Simulation summary

Calculations on an O atom (neighbours Zn at 1.90 Å (which has 5 O), In at 2.01 Å (4 O), In at 2.03 Å (5 O)) in reduced-density amorphous InGaZnO$_{4}$ (ρ = 4.75 g cm⁻³) (melt-quench model no. 2, without defects) with HSE06 ΔSCF on r²SCAN geometries (remark: not checked against measurements; a learned potential made the glass) yield an E$_{B}$(O 1s) − ⟨E$_{B}$(O 1s, defect-free film)⟩ of -0.65 eV.